First-principles data

Compound & Symmetry & Case & Method & Remark & Result \\
\hline
Si(NH$_{2}$)F$_{2}$-N(SiH$_{3}$)$_{2}$ + H$_{3}$PO$_{4}$ reaction in water (Si–N bond breaking, silicon nitride cluster model) & - & 1 M etchant, 3 more waters treated explicitly, associative channel & ωB97M-V/C-PCM//B3LYP-D4 & this method missed its lab check; in ωB97M-V/SMD it lies below a neighboring minimum, so is no barrier from that side & Gibbs energy of the second transition state relative to the separated reactants (2 H transfers, 25 °C) 24.8 kJ/mol \\
I2_ad → 2 I_ad step on the Si-terminated (112) slab of tetragonal MoSi$_{2}$ & - & - & rev-vdW-DF2 & the saddle is mainly another motion than the bond's breaking & I-I distance in the transition state (breaking bond) 3.10 Å; magnitude of the transition state's imaginary frequency (rigid slab) 12 cm-1; net Bader charge on the adsorbate in the transition state -0.54 e; zero-point correction to the forward barrier 0.00 eV \\
MgO & Fm-3m & K on Mg's site & DD-RSH-CAM & - & distance from the K atom to its nearest neighbour, O (charge 0) 2.23 Å; displacement of the K atom from the lattice site (charge 0) 0.03 Å; distance from the K atom to its nearest neighbour, O (charge -1) 2.32 Å; displacement of the K atom from the lattice site (charge -1) 0.00 Å \\
gaseous TaCl4(OtBu) & - & name: (tert-butoxo)tetrachlorotantalum & ωB97X-D3(BJ) & - & shortest Ta-Cl distance (center to ligand) 2.304 Å; longest Ta-Cl distance (center to ligand) 2.345 Å; Ta-O distance 1.797 Å; smallest Cl-Ta-Cl angle 87 degrees; largest Cl-Ta-Cl angle 170 degrees; smallest Cl-Ta-O angle 94 degrees \\
a free-standing (111) film of 5 cation layers cut from monoclinic (P21/c) Hf0.5Zr0.5O2 & - & Hf and Zr in alternate planes, with 1 NH3 taken up on each face per 49 Å² cell & one-shot HSE06 on r²SCAN+rVV10 orbitals and geometries & not checked against measurements; sensitive to the arrangement of H; the k-mesh can miss a band edge & ionisation energy (mean of both faces) 6.76 eV; electron affinity (mean of both faces) 1.23 eV; calculated band gap (counting any surface states) 5.54 eV \\
tantalum monoarsenide & I4$_{1}$md & suspended 1.01 nm diameter [100]-oriented nanowire, 16-atom Ta$_{8}$As$_{8}$ repeat unit & PBEsol on rescaled r²SCAN geometries & not checked against measurements; partly reconstructed from the ideal cut & excess energy over the bulk crystal (0 K) 0.835 eV/atom; excess energy per nominal surface area (0 K) 1.97 J/m² \\
Si substitutional at the Mo site of freestanding single-layer 2H-MoSe$_{2}$ & - & - & r²SCAN+rVV10 & such values missed their lab check & transition level above valence band (+1/0) -0.08 eV; transition level below conduction band (+1/0) 1.65 eV; transition level relative to the vacuum level (+1/0) -5.66 eV; transition level above valence band (0/-1) 0.95 eV; transition level below conduction band (0/-1) 0.62 eV; transition level relative to the vacuum level (0/-1) -4.63 eV \\
SiMe3(OMe) adsorbed on W(110), with half a layer of O in threefold hollows (2×1) & - & coverage 0.88 per nm², reacted: split into SiC3H9 (on O) and CH3O (on W), 1 Si-O bond opened & r²SCAN+rVV10 & not checked against measurements; other products may be lower & reactive adsorption energy from the gas (negative if exothermic) -1.56 eV \\